Ga2SbBr (space group R-3m, #166) / PET-MAD-S 1.6 (machine-learned potential) (remark: without LO-TO splitting) / highest Γ-point phonon frequency: 148 1/cm
HfTa8AlC6 (space group P-6m2) / LDA / density of states N(E) averaged over approximately EF ± 0.4 eV: 0.396 states/eV per atom
AgBr, sheet / PBEsol+SOC / calculated Eg^dir: 1.645 eV
Ti4HfSe10 (space group P-3m1, #164), ε_[1-100] = -0.75%, uniaxial / PBE+D3(BJ) / lattice parameter a: 3.515 Å / lattice parameter c: 29.45 Å / density: 6.082 g cm⁻³ / mean nearest-neighbour distance: 2.562 Å / shortest Se–X distance (X in the first shell): 2.544 Å / first-shell Se bond distance (max.): 2.633 Å
Co2Pt3Fe (space group Pmmm, #47) / MACE-MPA-0 (machine-learned potential) / bulk modulus K: 224 GPa
PtO2, two-dimensional crystal, +0.8% in-plane biaxial strain / GGA-PBEsol / ΔE vs. the undeformed cell: 1.742 meV atom⁻¹ / mean in-plane stress (σxx + σyy)/2 (negative in compression): 1.433 N/m
Ta2SrBa3O9 (space group P-3m1, #164) / HSE06@PBE / calculated Eg: 5.27 eV
GaAgY2 (space group P4/mmm, #123), external pressure of 6 GPa / PW91 / calculated Eg: 0.00 eV
beta-Pd3Mg (space group Pm-3m, #221) / LDA (VWN)+SOC / density of states N(E) averaged over approximately EF ± 0.2 eV: 0.943 states/eV per atom
Al2GaP3 (space group P3m1, #156) / GW (G0W0 from PBE) / calculated Eg: 2.20 eV
HfV3O8 (space group C2/m) / GGA-PBEsol / density of states N(E) averaged over approximately EF ± 0.4 eV: 0.529 states/eV per atom / spin polarization near the Fermi level: 90.78 % / highest spin magnetic moment among all atomic sites: 1.015 Bohr magnetons
InLiSe2 (space group P4/mmm, #123) / r²SCAN / density of states N(E) averaged over approximately EF ± 0.2 eV: 0.398 states/eV per atom / mean Fermi velocity ⟨vF⟩: 2.872 10⁵ m/s / E − E(Pna21): 190.4 meV atom⁻¹
Sc4SeTe5 (space group R-3m) / optB88-vdW / enthalpy of formation: -1.36 eV per atom
ReMg2B6 (space group P6/mmm, #191) / GGA-PBEsol / enthalpy of formation: -0.09 eV per atom
MoZrHf2N4 (space group P3m1, #156), external pressure of 2.5 GPa / GGA-PBEsol / relative change in volume ΔV/V0: -0.897 %
MnCrTe2 (space group Pmma, #51), initial space group: Pmma / r²SCAN (remark: doubtful: it relaxed to a cell whose proportions differ from the given one's by over 8%) / enthalpy of formation: -0.43 eV per atom